Calculated properties

Formula  Space group  Method  ΔEf [eV atom⁻¹]  lab value
Mg3TeO6  No. 148  PBE  -2.1  -
RbYCdTe3  Cmcm  r2SCAN+rVV10  -1.3  -
Be11CP6  No. 1  r2SCAN+rVV10  -0.3  -
Ir2BeZn  P4/mmm  r2SCAN  -0.3  -
LuInSe2  R-3m  r2SCAN+rVV10  -1.4  -
Lu2In3  P4/m  r2SCAN  -0.5  -
Rb2HgNiCl6  No. 164  r2SCAN+rVV10  -1.5  -
CoF2  C2/m  r2SCAN+U  -2.3  CoF2 (P42/mnm): formation enthalpy = -692 kJ/mol (single crystal, 298 K)